{"compound": "SnPbTe2", "space_group": "P4/nmm", "system": "neutral missing Te atom (next to 5 Pb and 1 Sn), 32-site supercell, all Δμ = 0 relative to the elemental phases", "method": "PET-OMat-S (machine-learned potential)", "E_f [eV]": 1.80}
{"compound": "Ga2BP3", "space_group": "Cc", "method": "PBE+D3", "calculated VBM–CBM gap [eV]": 1.09}
{"compound": "AgAlO2", "space_group": "P63/mmc", "system": "Cd substituting for Al, 1 in 8", "method": "MACE-MPA-0 (machine-learned potential)", "energy of substitution [eV]": 6.90}
{"compound": "Si3H", "system": "nanosheet, Br-terminated in place of the outermost H", "method": "HSE06@PBE", "calculated VBM–CBM gap [eV]": 1.32}
{"compound": "ε-Ag3Sn(100) slab", "system": "4.8 Å thick", "method": "PBEsol", "average nearest-neighbour interatomic distance [Å]": 2.914, "z_max − z_min of the slab's atomic positions [Å]": 2.540, "separation of the closest pair of atoms [Å]": 2.905}
{"compound": "MnSnH3", "space_group": "Cmcm", "system": "sheet, 1 layer", "method": "LDA", "density of electronic states g(E) within roughly 0.2 eV on either side of the Fermi level [states/eV per atom]": 0.283}
{"compound": "Na3Ag2Cl5(010) slab", "space_group": "Immm", "system": "8.3 Å thick", "method": "PBEsol", "surface energy σ [J m-2]": 0.18}
{"compound": "C49-titanium disilicide(001) slab", "system": "7.1 Å thick", "method": "PBEsol", "average nearest-neighbour interatomic distance [Å]": 2.457, "z_max − z_min of the slab's atomic positions [Å]": 5.538, "separation of the closest pair of atoms [Å]": 2.372}